First-principles data

| formula | symmetry | functional | result |
|---|---|---|---|
| half-Heusler CoSnTa | - | DFT (LDA) | mean atomic volume 16.6 Å³ per atom |
| Au3InPd2 | #187 | PET-OMat-S (machine-learned potential) | softest optical mode frequency at q = 0 (negative if unstable) 34.97 cm^-1 |